a-InGaZnO4 model prepared by cooling at 270 K/ps, Zn atom (bonded to 4 O at 1.93 to 2.12 Å), quenched, defect-free, sample ID 6 by r2SCAN (remark: such values missed their lab check; a learned potential made the glass) -> ⁶⁷Zn quadrupolar coupling constant C_Q 24.9 MHz, quadrupolar asymmetry parameter η_Q 0.38